{"formula": "O₆Se₂Th", "sg": "C2/c", "xc": "r2SCAN+rVV10", "volume per atom [Å3/atom]": 15.6}